Calculated properties

orthorhombic ordered Cd<sub>0.2</sub>Zn<sub>0.8</sub>Se<sub>0.8</sub>S<sub>0.2</sub> (space group Imm2), cadmium antisite on the zinc site, 4d site at (0, 0.2, 0.02), at the chemical potential limit giving the lowest defect formation energy
functional: r2SCAN with HSE06 band edges
E<sub>form</sub> at the VBM (q = 0): 0.11 eV

rhombohedral Mg<sub>3</sub>O<sub>6</sub>W (space group R-3), interstitial hydrogen, under the most favorable growth conditions for the defect
functional: r2SCAN with HSE06 band edges
E<sub>form</sub> at the VBM (q = +1): -2.27 eV
E<sub>form</sub> at the VBM (q = 0): 1.37 eV
E<sub>form</sub> at the VBM (q = -1): 5.99 eV

hexagonal N<sub>2</sub>SeZr<sub>2</sub> (space group P6<sub>3</sub>/mmc), substitutional arsenic on the selenium site, under the most favorable growth conditions for the defect
functional: r2SCAN with HSE06 band edges
E<sub>form</sub> at the VBM (q = +1): 0.64 eV
E<sub>form</sub> at the VBM (q = 0): 0.66 eV
E<sub>form</sub> at the VBM (q = -1): 1.09 eV

tetragonal ordered ZnTe<sub>0.5</sub>Se<sub>0.5</sub> (space group I-42d), substitutional fluorine on the tellurium site, under the most favorable growth conditions for the defect
functional: r2SCAN+rVV10 with HSE06 band edges
E<sub>form</sub> at the VBM (q = +1): 0.42 eV
E<sub>form</sub> at the VBM (q = 0): 2.39 eV
E<sub>form</sub> at the VBM (q = -1): 3.31 eV
E<sub>form</sub> at the VBM (q = -2): 5.98 eV
E<sub>form</sub> at the VBM (q = -3): 8.74 eV